First-principles data

Formula; Symmetry; System; Method; Remark; Result
HgCd3STe3; #160; same cell size and shape as Pb3HgSTe3; PBEsol; doubtful: a control may not isolate what it is meant to, or may not be quite as described; density of electronic states g(E) within roughly 0.2 eV on either side of the Fermi level 0.377 states/eV per atom
Ag5Al3; P3m1; -; HISS; doubtful; density of electronic states g(E) within roughly 0.2 eV on either side of the Fermi level 0.203 states/eV per atom
TiHf2ScC4; #10; -; PBEsol; -; density of electronic states g(E) within roughly 0.2 eV on either side of the Fermi level 0.275 states/eV per atom
Mn2C; #58; -; r2SCAN; -; "density of electronic states g(E) within roughly 0.2 eV on either side of the Fermi level 0.444 states/eV per atom; spin polarization near E_F -15.13 %; maximum local spin moment 2.851 μ_B"
beta-USi2; P6/mmm; -; PBEsol+SOC; -; "density of electronic states g(E) within roughly 0.2 eV on either side of the Fermi level 1.797 states/eV per atom; maximum local spin moment 0.917 μ_B; largest single-atom μ_orb (magnitude) 1.343 μ_B"
ScBN2; #51; same cell size and shape as AlBN2; LDA; -; density of electronic states g(E) within roughly 0.2 eV on either side of the Fermi level 0.176 states/eV per atom
LaLi3Al2; P6/mmm; +1% uniaxial strain along [11-20], other dimensions held; HSE06; doubtful: the cells may differ in a second way, such as a distortion that only some of them made, so their differences needn't come from the stated change; density of electronic states g(E) within roughly 0.2 eV on either side of the Fermi level 0.524 states/eV per atom
TiTa2NiSi4; Pmm2; -; HSE06; -; "density of electronic states g(E) within roughly 0.2 eV on either side of the Fermi level 0.448 states/eV per atom; Voigt–Reuss–Hill shear modulus 56.07 GPa; Hill-averaged Young's modulus 150.9 GPa; Hill-averaged Poisson ratio 0.345; aggregate compressional wave velocity V_P 5.335 km s⁻¹; aggregate shear-wave velocity V_S 2.593 km s⁻¹"
MgAlBr6; Fm-3m; -; r2SCAN-L; -; density of electronic states g(E) within roughly 0.2 eV on either side of the Fermi level 0.773 states/eV per atom
anti-CdCl2-type Y2C; -; (10-10) biaxial strain, ε_∥ = +1.5%, ε_⊥ = 0; WC; -; "density of electronic states g(E) within roughly 0.2 eV on either side of the Fermi level 0.943 states/eV per atom; average electron speed at the Fermi level 2.153 10⁵ m/s"
Hf2LiCl6; #162; -; AM05; -; density of electronic states g(E) within roughly 0.2 eV on either side of the Fermi level 0.783 states/eV per atom
Sn2Ca3BaSb4; #5; -; HSE06; -; density of electronic states g(E) within roughly 0.2 eV on either side of the Fermi level 0.265 states/eV per atom